Calculated properties

Within ωB97M-V//ωB97X-D3(BJ), the gas-phase ion-pair formation e⁻ + SnMe2(OMe) → SnMe(OMe)⁺ + CH3⁻ + e⁻ (remark: not checked against measurements) is found to have a minimum energy thermochemically required for the reaction at 0 K of 9.29 eV. Within PBE0-D3(BJ)//ωB97X-D3(BJ), the gas-phase dissociative electron attachment e⁻ + SiF(OMe) → SiF⁻ + OCH3 (remark: not checked against measurements) is found to have a minimum energy thermochemically required for the reaction at 0 K of 3.78 eV.